DFT results

* ZrSnSe4 in Imm2, sheet, 1 layer: vdW-DF-cx (remark: doubtful) electron affinity χ 4.71 eV
* LiSrP in P63/mmc, (11-20) surface, 6.5 Å film: GW (G0W0@r2SCAN) calculated band gap E$_{g}$ 1.77 eV
* Sr2Ca2Bi2S in I4/mmm: PET-MAD-S 1.6 (machine-learned potential) G$_{H}$ 26.63 GPa, Hill-averaged Young's modulus 63.66 GPa, elastic stiffness c11 87.65 GPa, elastic stiffness c12 6.43 GPa, elastic stiffness c13 10.48 GPa, elastic stiffness c33 83.47 GPa
* Nb$_{3}$WMo$_{4}$ in P4/mmm, #123, bismuth at the tungsten position ($\mathrm{Bi_{W}}$), 1 in 4: BLYP (remark: doubtful: it includes the strain energy of another functional's geometry) ΔE$_{sub}$ 3.36 eV
* Ta4AlGe in P4/mcc: GGA-PBEsol D(E) averaged from about 0.4 eV below to about 0.4 eV above E$_{F}$ 0.605 states/eV per atom
* ScRuSi in P-62m, Bi substituting for Si (9-fold site), 1 in 9: r2SCAN+SOC D(E) averaged from about 0.4 eV below to about 0.4 eV above E$_{F}$ 0.318 states/eV per atom
* Pt$_{2}$Ag$_{7}$ in P$\bar{6}$2m, #189: LAK calculated band gap E$_{g}$ 0.00 eV
* (100)-oriented NbNi$_{2}$Al$_{5}$ surface in I4/mmm, #139, 5.9 Å film: HSE D(E) averaged from about 0.2 eV below to about 0.2 eV above E$_{F}$ 0.265 states/eV per atom